Simulation summary

tetragonal intermetallic Ru2Al3 (I4/mmm), free-standing (110) slab, 1.09 nm thick,, 5-layer slab at 300 K, current in the [1-1-1] direction by r2SCAN (remark: not checked against measurements) -> ballistic conductance per width 5.48 G₀/nm, ballistic conductance per cross-sectional area 0.390 ×10¹⁵ S/m², ratio to the bulk's ballistic conductance per area 1.19, ratio to the bulk's conductivity (at the same constant relaxation time) 0.930
hexagonal titanium (Ti) (P63/mmc), free-standing (0001) slab, 1.16 nm thick,, 5-layer slab at 300 K, current in the [11-20] direction by RPBE on rescaled r2SCAN geometries (remark: not checked against measurements; functionals differ widely on its moments) -> ballistic conductance per width (Fermi level shifted by -0.2 eV) 10.0 G₀/nm, ballistic conductance per width (Fermi level shifted by -0.1 eV) 8.69 G₀/nm, ballistic conductance per width (Fermi level shifted by +0.1 eV) 10.6 G₀/nm, ballistic conductance per width (Fermi level shifted by +0.2 eV) 14.5 G₀/nm
tetragonal intermetallic Al3Hf (I4/mmm), free-standing (112) slab, 0.23 nm thick,, D0₂₂ structure, 1 atomic layer, 300 K, current along [11-1] by PBEsol on rescaled r2SCAN geometries (remark: not checked against measurements; the relaxation wasn't fully converged; functionals differ widely on its moments) -> ballistic conductance per width (Fermi level shifted by -0.2 eV) 3.00 G₀/nm, ballistic conductance per width (Fermi level shifted by -0.1 eV) 3.20 G₀/nm, ballistic conductance per width (Fermi level shifted by +0.1 eV) 3.48 G₀/nm, ballistic conductance per width (Fermi level shifted by +0.2 eV) 2.14 G₀/nm
tetragonal dimolybdenum nitride (Mo2N) (I41/amd), free-standing (001) slab, 1.19 nm thick,, 18-layer slab, 300 K, transport along the higher-conductance in-plane ⟨100⟩ direction by PBEsol + non-self-consistent spin-orbit coupling on rescaled r2SCAN geometries (remark: not checked against measurements) -> ballistic conductance per width (Fermi level shifted by -0.2 eV) 11.7 G₀/nm, ballistic conductance per width (Fermi level shifted by -0.1 eV) 11.3 G₀/nm, ballistic conductance per width (Fermi level shifted by +0.1 eV) 10.2 G₀/nm, ballistic conductance per width (Fermi level shifted by +0.2 eV) 10.6 G₀/nm
cubic purple plague (AuAl2) (Fm-3m), free-standing (110) slab, 0.64 nm thick,, 3-layer slab at 300 K, current in the [001] direction by PBEsol + non-self-consistent spin-orbit coupling on rescaled r2SCAN geometries (remark: not checked against measurements) -> ballistic conductance per width (Fermi level shifted by -0.2 eV) 5.71 G₀/nm, ballistic conductance per width (Fermi level shifted by -0.1 eV) 5.90 G₀/nm, ballistic conductance per width (Fermi level shifted by +0.1 eV) 6.23 G₀/nm, ballistic conductance per width (Fermi level shifted by +0.2 eV) 5.48 G₀/nm
tetragonal niobium arsenide (NbAs) (I41md), free-standing (112) slab, 0.68 nm thick,, 6 atomic layers thick, different top and bottom surfaces, ordered adsorption of N (3.2 atoms/nm²) on the Nb-terminated top only, conduction along [11-1] at 300 K by RPBE on rescaled r2SCAN geometries (remark: not checked against measurements; functionals differ widely on its moments) -> ballistic conductance per width (Fermi level shifted by -0.2 eV) 1.31 G₀/nm, ballistic conductance per width (Fermi level shifted by -0.1 eV) 1.34 G₀/nm, ballistic conductance per width (Fermi level shifted by +0.1 eV) 2.57 G₀/nm, ballistic conductance per width (Fermi level shifted by +0.2 eV) 2.63 G₀/nm
trigonal intermetallic Pd2Al3 (P-3m1), free-standing (11-20) slab, 1.48 nm thick,, 7-layer slab at 300 K, current in the [0001] direction by PBEsol + non-self-consistent spin-orbit coupling on rescaled r2SCAN geometries (remark: not checked against measurements) -> ballistic conductance per width 9.71 G₀/nm, ballistic conductance per cross-sectional area 0.511 ×10¹⁵ S/m², ratio to the bulk's ballistic conductance per area 1.14, ratio to the bulk's conductivity (at the same constant relaxation time) 0.876
VSi2 (P6222), free-standing 1.05 nm thick (0001) film, 5 atomic layers, 300 K, current along [11-20] by r2SCAN (remark: not checked against measurements; magnetic here, unlike the bulk, perhaps spuriously) -> ballistic conductance per width (Fermi level shifted by -0.2 eV) 3.17 G₀/nm, ballistic conductance per width (Fermi level shifted by -0.1 eV) 3.13 G₀/nm, ballistic conductance per width (Fermi level shifted by +0.1 eV) 4.13 G₀/nm, ballistic conductance per width (Fermi level shifted by +0.2 eV) 4.72 G₀/nm
orthorhombic titanium disilicide (TiSi2) (Cmcm), free-standing (110) slab, 1.82 nm thick,, atomic layers: 32, termination: Si on both faces, as-cut spacing to next Si layer: 0.40 Å, temperature: 300 K, transport direction: [001] by r2SCAN (remark: not checked against measurements) -> ballistic conductance per width (Fermi level shifted by -0.2 eV) 5.71 G₀/nm, ballistic conductance per width (Fermi level shifted by -0.1 eV) 5.71 G₀/nm, ballistic conductance per width (Fermi level shifted by +0.1 eV) 6.95 G₀/nm, ballistic conductance per width (Fermi level shifted by +0.2 eV) 7.50 G₀/nm
cubic intermetallic ScAl (Pm-3m), free-standing (110) slab, 1.43 nm thick,, 6-layer slab at 300 K, current in the [1-10] direction by PBEsol on rescaled r2SCAN geometries (remark: not checked against measurements) -> ballistic conductance per width (Fermi level shifted by -0.2 eV) 6.73 G₀/nm, ballistic conductance per width (Fermi level shifted by -0.1 eV) 6.21 G₀/nm, ballistic conductance per width (Fermi level shifted by +0.1 eV) 7.20 G₀/nm, ballistic conductance per width (Fermi level shifted by +0.2 eV) 7.92 G₀/nm
CoSi (P213), free-standing 1.75 nm thick (100) film, 32 atomic layers, both faces Co/Si-terminated and cut 0.87 Å above the next Co/Si layer, with 5.2 O atoms/nm² adsorbed in an ordered layer on the top face, 300 K, current along the less conductive in-plane <100> axis by r2SCAN (remark: not checked against measurements; magnetic here, unlike the bulk, perhaps spuriously) -> ballistic conductance per width (Fermi level shifted by -0.2 eV) 4.01 G₀/nm, ballistic conductance per width (Fermi level shifted by -0.1 eV) 2.79 G₀/nm, ballistic conductance per width (Fermi level shifted by +0.1 eV) 2.97 G₀/nm, ballistic conductance per width (Fermi level shifted by +0.2 eV) 3.50 G₀/nm
cubic rhodium (Rh) (Fm-3m), free-standing (111) slab, 3.95 nm thick,, 18-layer slab at 300 K, current in the [1-21] direction by RPBE on rescaled r2SCAN geometries (remark: not checked against measurements; functionals differ widely on its moments) -> ballistic conductance per width 89.9 G₀/nm, ballistic conductance per cross-sectional area 1.74 ×10¹⁵ S/m², ratio to the bulk's ballistic conductance per area 0.771, ratio to the bulk's conductivity (at the same constant relaxation time) 0.660
OsAl (Pm-3m), free-standing 0.45 nm thick (100) film, 3 atomic layers, both faces Al-terminated, 300 K, current along [010] by PBEsol on rescaled r2SCAN geometries (remark: not checked against measurements; the relaxation wasn't fully converged) -> ballistic conductance per width (Fermi level shifted by -0.2 eV) 3.90 G₀/nm, ballistic conductance per width (Fermi level shifted by -0.1 eV) 4.00 G₀/nm, ballistic conductance per width (Fermi level shifted by +0.1 eV) 3.66 G₀/nm, ballistic conductance per width (Fermi level shifted by +0.2 eV) 4.43 G₀/nm
cubic niobium (Nb) (Im-3m), free-standing (110) slab, 3.99 nm thick,, 17-layer slab at 300 K, current in the [001] direction by PBEsol on rescaled r2SCAN geometries (remark: not checked against measurements; a lower magnetic state may have been missed) -> ballistic conductance per width 89.8 G₀/nm, ballistic conductance per cross-sectional area 1.76 ×10¹⁵ S/m², ratio to the bulk's ballistic conductance per area 0.892, ratio to the bulk's conductivity (at the same constant relaxation time) 0.819
hexagonal intermetallic Al3Ir (P63/mmc), free-standing (10-10) slab, 1.94 nm thick,, 16-atomic-layer slab, Al termination on both surfaces, 300 K, current ∥ [0001] by RPBE on rescaled r2SCAN geometries (remark: not checked against measurements; partly reconstructed from the ideal cut) -> ballistic conductance per width 4.73 G₀/nm, ballistic conductance per cross-sectional area 0.187 ×10¹⁵ S/m², ratio to the bulk's ballistic conductance per area 0.495, ratio to the bulk's conductivity (at the same constant relaxation time) 0.352
cubic copper (Cu) (Fm-3m), free-standing (110) slab, 1.14 nm thick,, 9 layers of atoms, upper face decorated with ordered oxygen adatoms (5.5 nm⁻²), J ∥ [1-10], T = 300 K by r2SCAN (remark: not checked against measurements) -> ballistic conductance per width 9.68 G₀/nm, ballistic conductance per cross-sectional area 0.659 ×10¹⁵ S/m², ratio to the bulk's ballistic conductance per area 0.561, ratio to the bulk's conductivity (at the same constant relaxation time) 0.387, ratio to the clean film's ballistic conductance (along the same crystal direction) 0.563